- CaPtGe (Imm2): DFT (r2SCAN) volume-normalized absorption cross section of a small nanosphere in water (400–700 nm) 22 μm²/μm³, volume-normalized absorption cross section of a small nanosphere in water (700–1350 nm) 4.5 μm²/μm³
- Ba2Ag6ZnGa (R-3m, No. 166): DFT (r2SCAN) volume-normalized absorption cross section of a small nanosphere in water (400–700 nm) 32 μm²/μm³, volume-normalized absorption cross section of a small nanosphere in water (700–1350 nm) 6.2 μm²/μm³
- Ca5Hg3 (I4/mcm): DFT (r2SCAN) volume-normalized absorption cross section of a small nanosphere in water (400–700 nm) 56 μm²/μm³, volume-normalized absorption cross section of a small nanosphere in water (700–1350 nm) 5.5 μm²/μm³
- La2Al3Si (Pmm2, No. 25): DFT (r2SCAN) volume-normalized absorption cross section of a small nanosphere in water (400–700 nm) 15 μm²/μm³, volume-normalized absorption cross section of a small nanosphere in water (700–1350 nm) 4.1 μm²/μm³
- BiPtAlO6 (P-31c, No. 163): DFT (r2SCAN) volume-normalized absorption cross section of a small nanosphere in water (400–700 nm) 10 μm²/μm³, volume-normalized absorption cross section of a small nanosphere in water (700–1350 nm) 8.3 μm²/μm³
- Ba2CuZn4Ga3 (P-4m2, No. 115): DFT (r2SCAN) volume-normalized absorption cross section of a small nanosphere in water (400–700 nm) 19 μm²/μm³, volume-normalized absorption cross section of a small nanosphere in water (700–1350 nm) 5.6 μm²/μm³
- ScIr2Si4 (Pnma, No. 62): DFT (r2SCAN) volume-normalized absorption cross section of a small nanosphere in water (400–700 nm) 11 μm²/μm³, volume-normalized absorption cross section of a small nanosphere in water (700–1350 nm) 6.4 μm²/μm³
- La5RuTe4 (I4/m, No. 87): r2SCAN+rVV10 volume-normalized absorption cross section of a small nanosphere in water (400–700 nm) 8.3 μm²/μm³, volume-normalized absorption cross section of a small nanosphere in water (700–1350 nm) 5.7 μm²/μm³